| formula | symmetry | method | result |
|---|---|---|---|
| Al9O12(NO2)F2 | P1, triclinic | HSE06 | calculated minimum direct band gap 4.88 eV |
| Pb2ZrTiO6 | Amm2 | HSE06 | calculated minimum direct band gap 3.91 eV |
| ZnMn2TaON3 | Cm | HSE06 | calculated minimum direct band gap 3.25 eV; ρ 6.61 g/cm3; energy above the convex hull of competing phases 5 meV/atom |
| Ba2LaAg5Se6 | C2/m | HSE06 | calculated minimum direct band gap 2.13 eV |
| Mg2Ta2V2O9 | P-3c1, trigonal | HSE06 | calculated minimum direct band gap 2.07 eV; calculated band gap with SOC 1.92 eV |
| Cu2AuTaTe4 | P-42m, tetragonal | r²SCANh | calculated minimum direct band gap 2.16 eV; ρ 7.54 g/cm3; energy above the convex hull of competing phases -6 meV/atom |
| Ge3AsP3 | Pnma | HSE06 | calculated minimum direct band gap 1.46 eV; ρ 3.26 g/cm3 |
| Be4O3(SeO4) | P1, triclinic | HSE06 | calculated minimum direct band gap 5.33 eV; calculated band gap with SOC 5.15 eV |
| AgMg2AlTe4 | I-42m, tetragonal | HSE06 | calculated minimum direct band gap 2.64 eV; calculated band gap with SOC 2.41 eV; ρ 4.46 g/cm3; energy above the convex hull of competing phases 3 meV/atom |
| LiMgTa2S4Cl | P-6c2, hexagonal | HSE06 | calculated minimum direct band gap 1.85 eV |
| LiNbRhIn | F-43m, cubic | r2SCAN | calculated minimum direct band gap 1.16 eV |
| YAH (yttrium orthoaluminate) | - | HSE06 | calculated minimum direct band gap 5.70 eV |